Simulation summary

Formula & Symmetry & Case & Theory & Remark & Result \\
\hline
trigonal MgZnMnF6 & P-31c, no. 163 & (10-10) surface plane, terminated by ZnF2 (out of MgZnF4) over MgF2 (out of MgZnF4) and Mn2F4, from the bulk band edges & HSE & - & E_vac − E_VBM 7.16 eV \\
Ag2CdSnS4 & I-42m & Ag on Cd's site, in the growth that favours it most & r2SCAN+rVV10 with HSE06 band edges & - & energy of defect formation with the Fermi level at the gap centre 0.33 eV \\
hexagonal lanthanum oxide & P-3m1, no. 164 & hafnium replacing lanthanum neighboring silicon replacing lanthanum (Hf_La–Si_La) & r²SCAN & the host may rearrange around Hf_La–Si_La(+4) & metastable (+4/+3) thermodynamic transition level above the valence band edge -0.03 eV \\
orthorhombic triiron boride & Pnma, no. 62 & (010) surface plane, terminated by Fe over FeB & r²SCAN & - & γ_surf 2.98 J/m² \\
Na4CdP2 & R-3m & (10-11) surface, ending in Na over Na and P & r2SCAN+rVV10 & - & directionally averaged tensile surface stress 0.6 N/m \\
Ag2InGaS4 & I-4 & - & r²SCAN & - & nearest-neighbour Ga–S distance 2.29 Å; nearest-neighbour In–S distance 2.48 Å; nearest-neighbour Ag–S distance 2.55 Å \\
Pt0.952Ti0.048Se2 & P-3m1, no. 164 & disordered solid solution & r2SCAN+rVV10 & - & ΔH_mix 10.7 meV atom⁻¹; symmetric Margules parameter W 0.706 eV per shared site; net magnetic spin moment μ_spin 0.00 μB per atom; ρ_calc 8.91 g/cm3; relative excess volume V^E/V_Vegard 1.3 % \\
rhombohedral ordered MgTe0.25Se0.75 & R3m, no. 160 & aluminum replacing magnesium (Al_Mg), 3a site at x = 0, y = 0, z = 0, growth conditions giving the lowest defect formation energy & r2SCAN+rVV10 with HSE06 band edges & further charges may be stable & energy of defect formation with the Fermi level at the gap centre -0.18 eV \\